Computed values

[r²SCAN] BeCN2 in No. 119: minimum directional electron effective mass = 0.36 m₀, electron effective mass in the heaviest direction = 1.67 m₀, energy separation to the next conduction band at the CBM = 2.43 eV, smallest splitting between the lowest and next conduction bands near the conduction band minimum = 1.94 eV, energy of the lowest opposite-spin conduction state above the conduction band minimum = 0.00 eV, hole effective mass in the lightest direction = 0.46 m₀
[a calculation of effective masses (r²SCAN on HSE06's structure, without spin-orbit coupling)] orthorhombic CaTiO3 in Pnma: minimum directional electron effective mass = 0.71 m₀, electron effective mass in the heaviest direction = 1.05 m₀, electron density-of-states effective mass = 1.78 m₀, energy separation to the next conduction band at the CBM = 0.01 eV, smallest splitting between the lowest and next conduction bands near the conduction band minimum = 0.00 eV, energy of the lowest opposite-spin conduction state above the conduction band minimum = 0.00 eV
[r²SCAN] Sr16Ge16O47S in I4/mmm: minimum directional electron effective mass = 0.17 m₀, electron effective mass in the heaviest direction = 0.19 m₀, energy separation to the next conduction band at the CBM = 3.42 eV, smallest splitting between the lowest and next conduction bands near the conduction band minimum = 3.20 eV, energy of the lowest opposite-spin conduction state above the conduction band minimum = 0.00 eV, hole effective mass in the lightest direction = 1.08 m₀
[a calculation of effective masses (r²SCAN on HSE06's structure, without spin-orbit coupling)] corundum-type Mg4Ta2O9: minimum directional electron effective mass = 1.05 m₀, electron effective mass in the heaviest direction = 1.73 m₀, electron density-of-states effective mass = 1.35 m₀, energy separation to the next conduction band at the CBM = 0.64 eV, smallest splitting between the lowest and next conduction bands near the conduction band minimum = 0.22 eV, energy of the lowest opposite-spin conduction state above the conduction band minimum = 0.00 eV
[r²SCAN] Sc3IrO6 in No. 148: minimum directional electron effective mass = 3.43 m₀, electron effective mass in the heaviest direction = 5.07 m₀, energy separation to the next conduction band at the CBM = 0.34 eV, smallest splitting between the lowest and next conduction bands near the conduction band minimum = 0.00 eV, energy of the lowest opposite-spin conduction state above the conduction band minimum = 0.00 eV, hole effective mass in the lightest direction = 3.44 m₀
[a calculation of effective masses (r²SCAN on HSE06+D3's structure, without spin-orbit coupling)] 1T-hafnium disulfide: minimum directional electron effective mass = 0.46 m₀, electron effective mass in the heaviest direction = 2.26 m₀, electron density-of-states effective mass = 2.02 m₀, energy separation to the next conduction band at the CBM = 3.16 eV, smallest splitting between the lowest and next conduction bands near the conduction band minimum = 2.88 eV, energy of the lowest opposite-spin conduction state above the conduction band minimum = 0.00 eV
[r²SCAN] CaAl2Si2-type BaMg2As2 in No. 164: minimum directional electron effective mass = 0.30 m₀, electron effective mass in the heaviest direction = 1.59 m₀, energy separation to the next conduction band at the CBM = 2.47 eV, smallest splitting between the lowest and next conduction bands near the conduction band minimum = 1.68 eV, energy of the lowest opposite-spin conduction state above the conduction band minimum = 0.00 eV, hole effective mass in the lightest direction = 0.55 m₀
[r²SCAN] Cd3Zn8SnTe12 in P1: minimum directional electron effective mass = 0.13 m₀, electron effective mass in the heaviest direction = 0.22 m₀, energy separation to the next conduction band at the CBM = 0.70 eV, smallest splitting between the lowest and next conduction bands near the conduction band minimum = 0.59 eV, energy of the lowest opposite-spin conduction state above the conduction band minimum = 0.00 eV, hole effective mass in the lightest direction = 0.23 m₀
[r²SCAN] InAsO3 in No. 160: minimum directional electron effective mass = 0.45 m₀, electron effective mass in the heaviest direction = 0.62 m₀, energy separation to the next conduction band at the CBM = 2.27 eV, smallest splitting between the lowest and next conduction bands near the conduction band minimum = 2.16 eV, energy of the lowest opposite-spin conduction state above the conduction band minimum = 0.00 eV, hole effective mass in the lightest direction = 2.25 m₀
[r²SCAN+U+rVV10] double perovskite Sr2NiUO6 (remark: or more): minimum directional electron effective mass = 50.00 m₀, electron effective mass in the heaviest direction = 50 m₀
[r²SCAN] Dy2TeS2 in Immm: minimum directional electron effective mass = 0.21 m₀, electron effective mass in the heaviest direction = 1.27 m₀, energy separation to the next conduction band at the CBM = 0.61 eV, smallest splitting between the lowest and next conduction bands near the conduction band minimum = 0.46 eV, energy of the lowest opposite-spin conduction state above the conduction band minimum = 0.00 eV, hole effective mass in the lightest direction = 0.26 m₀
[a calculation of effective masses (r²SCAN on HSE06+D3's structure, without spin-orbit coupling)] CaBi2S4 in R-3m: minimum directional electron effective mass = 0.23 m₀, electron density-of-states effective mass = 0.83 m₀, energy separation to the next conduction band at the CBM = 0.33 eV, smallest splitting between the lowest and next conduction bands near the conduction band minimum = 0.22 eV, energy of the lowest opposite-spin conduction state above the conduction band minimum = 0.00 eV, average hole effective mass = 0.64 m₀
[r²SCAN] chalcopyrite BeSiAs2 in I-42d: minimum directional electron effective mass = 0.31 m₀, electron effective mass in the heaviest direction = 0.36 m₀, energy separation to the next conduction band at the CBM = 0.24 eV, smallest splitting between the lowest and next conduction bands near the conduction band minimum = 0.00 eV, energy of the lowest opposite-spin conduction state above the conduction band minimum = 0.00 eV, hole effective mass in the lightest direction = 0.36 m₀
[r²SCAN+rVV10] AgAlTe2 in I-42d: minimum directional electron effective mass = 0.14 m₀, electron effective mass in the heaviest direction = 0.15 m₀, energy separation to the next conduction band at the CBM = 0.49 eV, smallest splitting between the lowest and next conduction bands near the conduction band minimum = 0.42 eV, energy of the lowest opposite-spin conduction state above the conduction band minimum = 0.00 eV, hole effective mass in the lightest direction = 0.41 m₀
[r²SCAN] titanium(IV) carbonate (Ti(CO3)2) in No. 14: minimum directional electron effective mass = 0.85 m₀, electron effective mass in the heaviest direction = 1.62 m₀, electron density-of-states effective mass = 1.00 m₀, energy separation to the next conduction band at the CBM = 0.75 eV, smallest splitting between the lowest and next conduction bands near the conduction band minimum = 0.66 eV, energy of the lowest opposite-spin conduction state above the conduction band minimum = 0.00 eV
[r²SCAN] Cs2BaNb2O7 in Fmm2: minimum directional electron effective mass = 0.54 m₀, energy separation to the next conduction band at the CBM = 0.05 eV, smallest splitting between the lowest and next conduction bands near the conduction band minimum = 0.02 eV, energy of the lowest opposite-spin conduction state above the conduction band minimum = 0.00 eV, hole effective mass in the lightest direction = 2.20 m₀, splitting between the top two valence bands at the VBM = 0.03 eV